First-principles data

[r²SCAN] Co4MoNi15 (P4/mmm): calculated electronic band gap = 0.00 eV
[r²SCAN] Ba8Cr3N8 (C2/m): barium 5p occupation number per atom = 6.0, DOS-weighted average of E − E_VBM over occupied Ba 5p states = -13.87 eV, chromium 3d occupation number per atom = 4.6, DOS-weighted average of E − E_VBM over occupied Cr 3d states = -3.12 eV, nitrogen 2p occupation number per atom = 4.3, DOS-weighted average of E − E_VBM over occupied N 2p states = -3.43 eV